DFT results

formula	symmetry	functional	r2SCAN+SOC band gap [eV]
Li2BeGeSe4	I-4	r2SCAN + SOC	2.22
Y2SnS4	Fd-3m	r2SCAN + SOC	1.50
NbPS6	I4_1/acd	r2SCAN + SOC	0.67
LiTlThCl6	P-31c	r2SCAN + SOC	4.12